DFT results

Crystal & Case & Theory & Remark & lg(k/s⁻¹) for passage through the transition state at 400 °C & lg(k/s⁻¹) for passage through the transition state at 600 °C & lg(k/s⁻¹) for passage through the transition state at 800 °C & lg(k/s⁻¹) for passage through the transition state at 1000 °C \\
\hline
otherwise clean Si(001)-2×1, with its top layer of Ge & reaction AsH* → As* + H* (decomposition of an adsorbed fragment; the group's H moves to a surface Ge atom that is two bonds from its site) bridging the two atoms of one dimer (Ge and Ge), periodic cell with a 2.36 nm² cross section & transition-state theory on HSE06-D3(BJ)//r2SCAN+rVV10 & r2SCAN+rVV10 missed its lab check on barriers & 3.4 & 5.6 & 7.0 & 7.9 \\